Simulation summary

Formula & Symmetry & System & Theory & Result \\
\hline
BeLuKF$_6$ & P2$_1$/m, No. 11 & - & HSE06 & magnetization M 0.00 Bohr magnetons per atom \\
TaAgKr$_2$Cl$_6$ & Fm-3m, No. 225 & - & r2SCAN & mean atomic volume 27.7 A^3/atom \\
ScMgBS$_4$ & Pnma, No. 62 & - & r²SCANh & calculated minimum direct band gap 2.15 eV; calculated density 2.55 g/cc; formation energy with respect to competing phases 71 meV atom⁻¹ \\
ZnNi2TeO6 & R3 & - & r2SCAN & mean atomic volume 10.5 A^3/atom \\
ordered Na$_{0.5}$Li$_{0.5}$SbO$_2$ & Pc, No. 7 & - & r2SCAN & magnetization M 0.00 Bohr magnetons per atom \\
Co$_3$TiB$_2$ & P6/mmm, No. 191 & - & PBE & maximum on-site magnetic moment 0.24 μB; J$_s$ 0.00 T; modulus of the electron spin polarization P(E$_F$) 0.0 %; energy gain of the FM state over the most stable alternative spin configuration -1 meV per magnetic atom \\
ThCe & P4/nmm, No. 129 & treated as non-magnetic & r2SCAN & mean atomic volume 29.2 A^3/atom \\
Mn2FePd5As & I-4m2 & - & r2SCAN & maximum on-site magnetic moment 4.09 μB; J$_s$ 0.00 T; modulus of the electron spin polarization P(E$_F$) 0.0 %; energy gain of the FM state over the most stable alternative spin configuration -135 meV per magnetic atom \\
LaLuO2F2 & P2/c & - & HSE06 & mean atomic volume 15.1 A^3/atom \\
Ca2MnGe2 & C2/m & - & r2SCAN & calculated density 4.14 g/cc; formation energy with respect to competing phases 50 meV atom⁻¹; E$_{coh}$ 3.66 eV atom⁻¹; DOS at E$_F$ 0.24 per eV per atom \\
AlMnSb$_2$O$_6$ & P1, No. 1 & - & r²SCAN+rVV10 & bulk modulus K 45 GPa \\
Sc4Ir7Si6 & Im-3m & compare: elements & RPBE & volume calculated with the RPBE functional 15.66 A^3/atom; RPBE formation energy -1.022 eV atom⁻¹ \\